Simulation summary

Compound & Symmetry & Case & Theory & Remark & Result \\
\hline
HfOsSi & P-62m, hexagonal & - & r²SCAN & - & cell length a 6.600 angstrom; unit-cell parameter c 3.720 angstrom \\
In₂O₃(111) (bixbyite, Ia-3, fluorinated surface, 3.4 F/nm²) & - & reaction In* + 3 F* + Si(CH3)3(OCH3)(g) → In vacancy + InF2(OCH3)(g) + SiF(CH3)3(g) at a top In atom (originally bonded to 3 O and 3 F), simulation cell with a 1.78 nm² cross-section parallel to the surface & HSE06-D3(BJ)//r2SCAN+rVV10 & r2SCAN+rVV10 missed its lab check on which materials etch & overall reaction energy, normalised to the number of atoms removed 5.94 eV \\
peroxide defect (q = +2) formed by hole self-trapping in amorphous In-Ga oxide with In:Ga = 3:1 & - & avg. of sites at the VB top & HSE06 (relaxed in HSE06) & a learned potential made the glass; not checked against measurements, and a related check on crystals missed & effective correlation energy U -0.89 eV \\
bond scission in CH₂NH₂* to give CH₂* and NH₂* on a β-Mo₂N(001) slab terminated by Mo and N atoms & - & - & rev-vdW-DF2 & the program warned about an electronic state & C-N separation at the saddle point for the dissociating bond 1.98 angstrom; transition-state imaginary-mode wavenumber with immobile slab atoms, sign dropped 509 cm^-1; net Bader charge on the adsorbate in the activated complex -0.71 e; ZPE difference between transition state and initial state -0.16 eV \\
clean TiN(100) surface & - & surface Ti atom (bonded to 5 N, and to Cl of the adsorbate; 0.1 Å below the adsorbate-free surface's top heavy atom; one of 4 alike) beside intact adsorbed SiCl4, areal coverage of 0.86 per square nanometer & RPBE ΔSCF on r2SCAN+rVV10 geometries & its lab check passed, but had no case like this; its calibration, in a metal, may not carry over; at best metastable, as a reacted form is lower & Ti 2p3/2 BE (vs. E_F, one-point calibration to experiment) 454.77 eV \\
aqueous cleavage of the Si-O bond of SiF3-OAs(OH)2 (a cluster model of arsenic-doped oxide) by acid hydrolysis with H3O⁺ & - & extra explicit waters: 3, etchant: 1 M, mechanism: associative & ωB97M-V/SMD//B3LYP-D4 & this method missed its lab check; probably too high, as the hydronium must stay beside the bond & Gibbs free energy of the reactant complex relative to the separated reactants at 25 °C 36.1 kJ/mol; ΔG_TS1 relative to the sum of the isolated reactants (Si–O bond making, T = 25 °C) 47.1 kJ/mol; Gibbs free energy at 25 °C of adduct intermediate Int1 referenced to the infinitely separated reactants 39.5 kJ/mol; ΔG of TS2 vs. separated reactants (H transfer, 25 °C) 59.1 kJ/mol; ΔG of the second intermediate vs. separated reactants (adduct, 25 °C) 54.1 kJ/mol; relative free energy ΔG of the adduct INT3 at 25 °C with the separated reactants as reference 44.0 kJ/mol \\
dissociative attachment process e + V(SiH₃)Cl₃ → Cl⁻ + V(SiH₃)Cl₂ in the gas phase & - & - & r2SCAN-D4//ωB97X-D3(BJ) & not checked against measurements & 0 K thermochemical threshold energy 0.20 eV \\
protonolysis reaction Pt(CH₂CHCH₂)₂(g) + HCl(g) → Pt(CH₂CHCH₂)Cl(g) + CH₃CHCH₂(g) & - & - & ωB97M-V//ωB97X-D3(BJ) & - & transmission coefficient κ (Eckart tunneling, highest TS, 100 °C) 1.8; transmission coefficient κ (Eckart tunneling, highest TS, 200 °C) 1.4; transmission coefficient κ (Eckart tunneling, highest TS, 300 °C) 1.3; transmission coefficient κ (Eckart tunneling, highest TS, 400 °C) 1.2 \\
the aqueous cleavage of the Si-O bond of Si(OSiH3)2F-OSiH3 (a cluster model of SiO2) by HCl & - & 3 further explicit waters, etchant at 1 mol/L, its parts already together, associative path & r2SCAN-D4/SMD//B3LYP-D4 & this method missed its lab check & Gibbs free energy of the reactant complex relative to the separated reactants at 25 °C 29.3 kJ/mol; ΔG of the adduct intermediate with respect to the separate reactants at 25 °C 79.4 kJ/mol; Gibbs free energy ΔG at 25 °C of the second transition state, in which the Si–O bond breaks and H is transferred, referenced to infinitely separated reactants 100.0 kJ/mol; Gibbs energy ΔG of the post-reactive complex relative to the reactants at infinite separation (25 °C) 84.6 kJ/mol \\
O vacancy in low-density a-InGaZnO₄ (density 4.75 g/cm³) & - & model 4 (168 atoms/cell), Fermi level at E_C, reservoir ½O₂ & HISS & a learned potential made the glass; not checked against measurements; corrected for the glass's own relaxation & minimum formation energy among the sites for charge 0 2.89 eV \\
reaction cyclo[C(CH2CH3)CH2CH2CHCH]* → EtCpH* + H* on Mo(110) & - & EtCpH: 1-ethylcyclopentadiene & r2SCAN+rVV10//rev-vdW-DF2 & the same calculation in rev-vdW-DF2 missed its lab check & forward activation barrier from the adsorbed reactant 0.22 eV \\
oxygen vacancy in amorphous In–Ga–Zn–O (In:Ga:Zn = 2:1:1) & - & sample average & DD-PBE0 + transition-state theory with r2SCAN prefactors & a learned potential made the glass; not checked against measurements & log₁₀(D / cm² s⁻¹) at 100 °C for E_F = E_CBM, including trapping at q = 0 -21.2; log₁₀(D / cm² s⁻¹) at 200 °C for E_F = E_CBM, including trapping at q = 0 -16.9; log₁₀(D / cm² s⁻¹) at 300 °C for E_F = E_CBM, including trapping at q = 0 -14.2; log₁₀(D / cm² s⁻¹) at 400 °C for E_F = E_CBM, including trapping at q = 0 -12.3 \\
Ru & P6₃/mmc, hexagonal & (0001) cleavage through a layer of substitutional Mg on Ru sites, Mg areal density 3.95 nm⁻², i.e. 1 per 4 in-plane primitive cells, uncharged cell, interlayer spacing 2.13 Å at the cut & r²SCAN & this method missed its lab check & E_seg per Mg atom (bulk → relaxed cleavage surface, negative values weaken cohesion) -1.50 eV; change in relaxed work of separation ΔW_sep/W_sep,0 relative to the pure crystal -16.6 % \\
reaction IrCp(CO)2(g) + 5 (CH3)2NNH2(g) → Ir(s) + 5 CH3NCH2(g) + 5 HCN(g) + 2 CO(g) + 15/2 H2(g) & - & - & ωB97M(2) with measured sublimation enthalpies & the same calculation in ωB97M-V missed its lab check & enthalpy of reaction at 298 K 7.39 eV \\
the aqueous cleavage of the Si-O bond of SiF3-OSi(OH)3 (a cluster model of SiO2) by acid hydrolysis with H3O⁺ & - & 3 further explicit waters, etchant at 1 mol/L, an alternative to the lowest path found, associative path & r2SCAN-D4/SMD//B3LYP-D4 & this method missed its lab check; probably too high, as the hydronium must stay beside the bond & activation free energy at 25 °C (largest rise from the reactants or any earlier minimum) 71.8 kJ/mol \\
AlF adlayer on the Al/Ni-terminated NiAl(110) surface & - & 0.94 nm² of surface per periodic cell & rev-vdW-DF2 & not checked against measurements & integral adsorption energy per adsorbate at 1.1 nm⁻² (negative if bound) -2.16 eV; integral adsorption energy per adsorbate at 8.5 nm⁻² (negative if bound) -2.43 eV; integral adsorption energy per adsorbate at 9.6 nm⁻² (negative if bound) -2.39 eV; integral adsorption energy per adsorbate at 10.7 nm⁻² (negative if bound) -2.35 eV \\
model SiOCH: methylated a-SiO₂, 2.8 Si-CH₃ nm⁻², 1.4 OH nm⁻² & - & reaction O-H* + Ru(EtCp)2 → O-Ru(EtCp)* + EtCpH (Ru(EtCp)2 = bis(ethylcyclopentadienyl)ruthenium) at a full inhibitor layer of (dimethylamino)dimethyl(3,3,3-trifluoropropyl)silane (bound by SiMe2(C2H4CF3)(NMe2) + H* → SiC5H10F3* + C2H7N; 0.7 per nm²), surface cell area 1.45 nm², p = 10 Pa & transition-state theory on HSE06-D3(BJ)//r2SCAN+rVV10 & not checked against measurements; includes a rearrangement of the surface; one patch of a glass that a learned potential made; the slab may have a lower form; with estimated vibrations & E_a,des of the gaseous product at 250 °C (Arrhenius) 1.20 eV; log10 k in s⁻¹ for the product desorption step at 250 °C 7.7 \\
the gas-phase reaction AuCl → Au + Cl & - & - & PBE0-D3(BJ) & - & Au-Cl bond distance to the departing ligand in the reactant complex 2.212 angstrom; summed Wiberg-Mayer bond order to the departing ligand 0.87; relaxed bond force constant k_relaxed for the bond that dissociates 243 N/m; total Bader charge of the departing ligand in the reactant complex -0.36 e; ΔE_elec for dissociation into unrelaxed fragments 284 kJ/mol \\
calcium- and tantalum-codoped wurtzite AlN, with 8.33% and 4.17% of cation sites occupied, respectively & - & fully relaxed, single Al₄₂Ca₄Ta₂N₄₈ SQS & r2SCAN+rVV10 & not checked against measurements & cell length a 3.177 angstrom; c lattice parameter 5.033 angstrom \\
single Al-for-Ti substitution 0.2 Å under the mixed Si–Ti termination of Ti₅Si₃(0001) & - & - & r2SCAN+rVV10 on rescaled rev-vdW-DF2 geometries & the same calculation in rev-vdW-DF2 missed its lab check on pure metals; the slab may have a lower magnetic state & substitution energy of Al for Ti relative to bulk Al and bulk Ti 0.19 eV \\
reaction Al(Me-amd)(C2H5)* → Al(Me-amd)* + C2H5* on Al-terminated RuAl(100) & - & Me-amd: N,N'-dimethylacetamidinate & r2SCAN+rVV10//rev-vdW-DF2 & the same calculation in rev-vdW-DF2 missed its lab check & forward activation barrier from the adsorbed reactant 1.08 eV \\
F_O in amorphous In-Ga oxide (In:Ga = 2:1) & - & averaged over sites, E_F = CBM, ½F₂ and ½O₂ references & r²SCAN & a learned potential made the glass; not checked against measurements; some of its traps are shallow in r2SCAN, and may ionise in a larger cell & formation energy in charge state -1 1.41 eV \\
reaction SiI2N(C(CH3)(NCH3))(CH3)* → SiIN(C(CH3)(NCH3))(CH3)* + I* on Sc/Si-terminated ScSi(010) (axes c < a < b) & - & - & rev-vdW-DF2 & not checked against measurements; the program warned about an electronic state & reaction energy at infinite separation of the adsorbed species -1.87 eV \\
CaPt₂Ge₂ & P4/nmm, tetragonal & crystal structure from r2SCAN & r2SCAN + Boltzmann transport with a constant relaxation time & this method missed its lab check on Hall coefficients for a constant mean free path; the mean Hall coefficient's sign depends on the scattering that is assumed; so anisotropic that a polycrystal's value can lie far from the mean & ordinary low-field Hall coefficient R_H for B ∥ a at 295 K (negative for electrons) -0.073 ×10⁻¹⁰ m³/C; weak-field ordinary Hall constant at 295 K for a c-axis field (positive if hole-like) -0.540 ×10⁻¹⁰ m³/C; 295 K ordinary Hall coeff. (low field, avg. over directions, − for electrons, + for holes) -0.229 ×10⁻¹⁰ m³/C \\